HCOOH* → HCOO* + H* on Ru(0001) precovered with 1.3 dmpd nm⁻² (1.59 nm² cell, dmpd: 2,4-dimethylpentadienyl) was studied in RPBE//rev-vdW-DF2, where its barrier height from the adsorbed reactant to the transition state equals 0.26 eV and its reverse activation barrier from the separately adsorbed products equals 1.16 eV.
Within optB88-vdW//rev-vdW-DF2, HCOOH* → HCO* + OH* on rhodium(111) with a preadsorbed acac layer of 1.3 acac per nm² (1.57 nm² cell, acac: acetylacetonate) (remark: the same calculation in rev-vdW-DF2 missed its lab check on clean surfaces' barriers; the barrier may be too high, as the path starts above the reactants' lowest state) is found to have a barrier height from the adsorbed reactant to the transition state of 0.57 eV and a reverse activation barrier from the separately adsorbed products of 0.65 eV.
the reaction Ir(C2H4)2(Cp)* → Ir(C2H4)2* + (Cp)* on Ir(211) was studied in optB88-vdW//rev-vdW-DF2 (remark: the same calculation in rev-vdW-DF2 missed its lab check; an adsorbate's ring lies on the surface, and has nearly left its metal; the saddle has no imaginary mode on a rigid slab; it probably has a faster way to split), where its barrier height from the adsorbed reactant to the transition state equals 0.03 eV.